Q: What does r2SCAN give for ordered Zn0.25Hg0.75Te (space group No. 38)?
A: The V/N is 34 Å3/atom.

Q: What does rev-vdW-DF2 give for AsClTe (space group No. 186) (remark: without LO-TO splitting)?
A: The highest optical phonon frequency at Γ is 254 cm^-1.

Experiment gives CdGeAs2 (I-42d) a bulk modulus of 70 GPa.
Task: estimate the r2SCAN result for cadmium germanium arsenide (CdGeAs2) (space group No. 115).
Answer: bulk modulus B 60 GPa

Q: What does r²SCAN+rVV10 give for GaIn3S2Se2 (space group No. 8)?
A: The electron effective mass m* is 0.28 m₀.

Q: What does PBEsol give for InScZr (space group No. 194)?
A: The V/N is 22 Å3/atom.

Task: estimate the GW (G₀W₀@PBE) result for SnSr4Te5 (space group No. 139) (uniaxial strain ∥ [001]: +1.5%).
Answer: calculated minimum direct band gap 1.214 eV

Task: estimate the r2SCAN result for Cd4MgS4Te (space group No. 44).
Answer: electron effective mass m* 0.17 m₀

Task: estimate the HSE06+D3 result for HITeTi (space group No. 160).
Answer: ρ 6.166 g/cm3, average nearest-neighbour interatomic distance 2.430 Å, length of lattice vector a 3.569 Å, unit-cell parameter c 22.22 Å and mean distance between the tellurium site and the 6 closest atoms 2.766 Å